Simulation summary

At the PBEsol level, Mn at the grain boundary of a Σ13 (431)[-111] symmetric tilt bicrystal of bcc Mo (replacing Mo, 3.95 solute atoms per nm²) (remark: the functionals differ on the solute's moment) shows a magnetic moment of the Mn solute of 1.07 μB.
At the rev-vdW-DF2 level, CH3/C6H6-covered tetragonal MoSi2(112) (Si-terminated, 1.8 C6H6/nm²) (in-plane cell area 1.65 nm²) (remark: this method missed its lab check on clean surfaces; an adsorbed state may be short-lived; the clean surface's cell may differ in width) shows a change in adsorption energy from the clean surface (positive if weaker) of 0.26 eV.
According to BEEF-vdW on rev-vdW-DF2 geometries, an ordered monolayer of the aminosilane C14H16F17NSi (O-H* + R-SiMe2(NMe2) → O-SiMe2R* + HNMe2, R = 1H,1H,2H,2H-perfluorodecyl) on α-quartz SiO2(10-10) with 7.6 vicinal silanols per nm² (2.55 molecules per nm², 2 per cell) (remark: this kind of calculation missed its lab check; such changes were mostly too negative) has a change in work function on coating (the step in the vacuum level, with no band bending) of 0.16 eV.
According to HSE06, a S–B defect pair (S_Ge–B_Ge) in germanium-I (experimental lattice parameters, q = 0, S = 1/2, approximately Cs symmetry) has a net spin on all the B atoms of 0.01 electrons, a net spin on all the Ge atoms of 0.88 electrons and a net spin on all the S atoms of 0.11 electrons.
According to HSE06, Mo substituting for Zn in wurtzite zinc oxide (charge +3, spin 1/2, about Cs symmetry, nucleus: O with 1 Mo at 1.86 Å and 3 Zn at 2.10 to 2.20 Å, 1.86 Å from the atom with the most spin, mean of 2 alike) has an isotropic ¹⁷O hyperfine coupling a of -1.97 MHz, an axial ¹⁷O hyperfine coupling b (A∥ = a + 2b) of -9.67 MHz, a quadrupole coupling eQVzz/h of ¹⁷O of 2.78 MHz, a field-gradient asymmetry η of 0.46, a net spin on the atom (in its Voronoi cell) of 0.051 electrons and a net p spin on the atom (in its PAW sphere) of 0.025 electrons.
According to RPBE, diffusion of the pair of substitutional Cl and a vacancy on Ir sites along the Σ5 (310)[001] symmetric tilt grain boundary in CsCl-type IrAl (remark: not checked against measurements; a lower path may exist) has a migration barrier (along [001]) of 2.68 eV.
At the optB88-vdW on rev-vdW-DF2 geometries level, an ordered monolayer of the amine C6H7N (R-NH2 → RNH2*, R = phenyl) on bare Ti(0001) (3.85 molecules per nm², 2 per cell) (remark: this kind of calculation missed its lab check; r2SCAN+rVV10's magnetism here may be an artefact; such changes were mostly too negative; noisy by about 0.05 eV; not every molecule is bonded to the surface; a ring has leant over, and binds through its carbons; without spin, though the layer may be magnetic) shows a change in work function on coating of -1.29 eV.
According to r²SCAN+rVV10, a surface Rh atom (bonded to 9 Rh, and to C of the adsorbate; 0.1 Å above the adsorbate-free surface's top heavy atom) beside reacted RuCp2 (split into C5H5Ru (on Rh) and C5H5 (on Rh)) on pristine Rh(111) (coverage = 1.01/nm2) (remark: other products may be lower) has a shortest bond length Rh-Rh of 2.58 Å, a longest bond length Rh-Rh of 2.74 Å and a bond length Rh-C (to the adsorbate) of 2.11 Å.